ordered ZnSiP0.5SbAs0.5 [#1] / HSE06 hybrid DFT / V/N 23.7 Å^3/atom
Ni4AuIn [C2/m] / r2SCAN meta-GGA / calculated energy band gap 0.00 eV
Ca2BiTlS5 [Cmc21], at 6 GPa / DFT (PBEsol) / V/N 20.9 Å^3/atom
potassium cyanide [#160] / r2SCAN meta-GGA / formation energy per atom -0.40 eV/atom; vs expt.: KCN (Fm-3m): formation enthalpy -113 kJ/mol (298 K)
CuY2PSe2 [I-4m2] / SevenNet-0 (machine-learned potential) / V/N 29.2 Å^3/atom
GdMnRuGe2 [#119], +2% (001) biaxial strain / PET-OMat-S (machine-learned potential) / V/N 18.0 Å^3/atom
Cs2NiBr5 [#123] / HISS / calculated energy band gap 1.25 eV
Pb3STeSe [#12], +2.4% (100) biaxial strain / DFT (PBEsol) / strain energy per atom 6.625 meV/atom / avg. in-plane stress (+ = tension) 1.489 GPa
Sr2HfMoO6 [#225] / DFT (PBEsol) / V/N 13.0 Å^3/atom
Y2Au4In3 [#164] / AM05 / average DOS within approximately ±0.2 eV of the Fermi level 0.361 states/eV per atom
Ca2ScSbO6 [#225] / G0W0+BSE / n(589 nm) with excitonic effects 1.977
C10H14MgN4O8 [#2], P = 3 GPa / r²SCAN+rVV10 (remark: doubtful) / electron band mass 2.12 mₑ
moissanite-6H (silicon carbide), input structure: variant 1 in space group P63mc / TPSS / calculated energy band gap 1.99 eV; vs expt.: band gap 3.03 eV (6H)
antiperovskite Ba3SnO [Pm-3m] / DFT-LDA (remark: without LO-TO splitting) / maximum zone-center phonon frequency (no LO-TO splitting) 187 cm⁻¹
BaAl2SnO6 [R-3] / MACE-MPA-0+D3(BJ) (machine-learned potential) / shear modulus (VRH average) 46.72 GPa / Young's modulus (Voigt–Reuss–Hill average) 123.6 GPa / elastic stiffness c11 251.4 GPa / elastic stiffness c12 91.93 GPa / elastic stiffness c13 49.52 GPa / elastic stiffness c33 182.6 GPa
Pb2Cr3As2O2 [I-4m2], -3% biaxial strain in the (001) plane, other dimensions held / HSE06 hybrid DFT / magnetization M 0.39 μ_B/atom